First-principles data

formula & symmetry & functional & result \\
\hline
SrCa$_{3}$Si$_{4}$ & Pmm2, orthorhombic & phonons alone in PBEsol, at 300 K & mean free path of electrons at 300 K 7.7 nm \\
Ba2CaO3 & P-3m1 & r2SCAN & density 5.39 g/cm³; energy above competing phases 89 meV/atom; cohesive energy 5.27 eV/atom \\